{"compound": "ordered Zr0.5Ti0.5Te2", "space_group": "P2/m", "system": "neutral Te-on-Ti antisite defect, 24-site supercell", "method": "LDA", "density of states within about 0.4 eV of the Fermi level [states/eV per atom]": 0.422}